When oxygen replacing nitrogen (O_N) in triclinic barium gold nitride (Ba₈AuN₂) in P-1 (1 out of 6) is calculated with DFT (PBEsol), the ΔE$_{sub}$ is -3.64 eV.